| compound | space group | functional | formation energy [eV per atom] |
|---|---|---|---|
| magnesium polonide | F-43m | r²SCAN+rVV10 | -0.74 |
| Au3Si | I4/mmm | r2SCAN meta-GGA | 0.22 |
| In2CdGeAs4 | I-42m | r²SCAN+rVV10 | -0.24 |
| CdBeSi2As4 | I-4 | r²SCANh | -0.22 |